Computed values

Formula, Space group, Case, Theory, Remark, Result
Li8TiO6, R-3, -, DFT-PBEsol, -, "calculated density 2.694 g/cm3; mean NN distance 1.922 Å; lattice constant a 5.342 Å; c-axis length 14.92 Å; ⟨dNN⟩ (Ti site, 6-fold coordination) 1.999 Å"
ZrMoCo4, F-43m, -, PBE+rVV10L, -, electronic density of states near the Fermi level (within about 0.2 eV) 1.663 states/eV per atom
tetragonal LiAgCl2, "P4/mmm, tetragonal", -, DFT-PBE, -, lowest Γ-point phonon frequency excluding acoustic modes (imaginary reported as negative) -50.82 cm⁻¹
ZrVH4, R-3m, -, MACE-MPA-0 (machine-learned potential), without LO-TO splitting, highest optical phonon frequency at Γ 1320 cm⁻¹
orthorhombic AlBAs2, "Amm2, orthorhombic", -, PBE+D3(BJ), -, calculated density 3.741 g/cm3; mean NN distance 2.085 Å; lattice constant a 6.905 Å; lattice parameter b 3.652 Å; c-axis length 19.82 Å; mean first-shell distance ⟨R⟩ for the As site 2.079 Å
orthorhombic V2MoRu3Si3, "Amm2, orthorhombic", -, DFT-PBEsol, -, formation energy -0.46 eV/atom
orthorhombic ordered Ta0.5Nb0.5P, "Pmm2, orthorhombic", -1% biaxial strain parallel to (001), DFT-PBEsol, -, maximum distance from P to its first-shell neighbors 2.511 Å; strain perpendicular to the (001) plane 0.974 %
hexagonal BaPtPb, "P-6m2, hexagonal", -, DFT-PBE, -, formation energy -0.60 eV/atom
hexagonal KPb2PI2, "P-6m2, hexagonal", 2 GPa, DFT-PBE, -, theoretical electronic band gap 0.23 eV
MoW3Te8, Pm, "-3.6% uniaxial strain along [100], other dimensions held", PBE+D3(BJ), -, mean NN distance 2.729 Å; shortest Te nearest-neighbour distance 2.708 Å; maximum distance from Te to its first-shell neighbors 2.788 Å
SbVC2, -, "2D sheet, biaxial in-plane strain ε = +2.4%", DFT-PBE, -, mean NN distance 2.035 Å; thickness between the outermost atoms 3.342 Å
trigonal titanium dioxide, "P3_221, trigonal", -, GFN1-xTB (tight binding), -, structural energy difference relative to the P3121 form 0.00 meV/atom
TaW5, P2/m, -, DFT (LDA), -, formation energy -0.06 eV/atom
rhombohedral Zr7Co6, "R-3m, rhombohedral", -, DFT-r2SCAN, -, electronic density of states near the Fermi level (within about 0.4 eV) 0.898 states/eV per atom
TiGeSi, Fdd2, at 1.5 GPa, DFT-PBE, -, atomic volume 15.0 Å³/atom
tetragonal SrTiN2, "P4/nmm, tetragonal", 20 GPa, DFT-PBEsol, -, (V − V0)/V0 -11.29 %
Au2SnS3, Imm2, -, DFT-PBEsol, -, formation energy -0.08 eV/atom
tetragonal ordered LiTa0.5Nb0.5Se3, "P4/m, tetragonal", -, SevenNet-l3i5 (machine-learned potential), -, elastic tensor component C44 6.52 GPa
monoclinic PbBi, "C2/m, monoclinic", +0.5% strain applied along the [100] axis, DFT-PBEsol, -, theoretical electronic band gap 0.00 eV
tetragonal GeSc2Se2Te2, "I-4m2, tetragonal", 2 GPa, MACE-MPA-0 (machine-learned potential), -, atomic volume 25.8 Å³/atom
trigonal RuRhCo2, "P3m1, trigonal", +1.5% biaxial strain parallel to (0001), DFT-PBE, -, electronic density of states near the Fermi level (within about 0.2 eV) 1.063 states/eV per atom; ⟨vF⟩ 3.564 10⁵ m/s; spin polarization near EF -11.86 %; highest spin moment of any atom 1.779 μB
cubic ordered Mg0.75Zn0.25Se, "Pm-3m, cubic", -, SevenNet-0 (machine-learned potential), without LO-TO splitting, highest optical phonon frequency at Γ 204 cm⁻¹
PdMnSi, P-62m, on the lattice of NbMnSi, DFT-PBEsol, -, "mean NN distance 2.424 Å; ⟨dNN⟩ (Pd site, 11-fold coordination) 2.703 Å"
SnPtS2Se2, -, "2D sheet, biaxial in-plane strain ε = +1.2%", rVV10, doubtful, conduction band minimum below the vacuum level 5.16 eV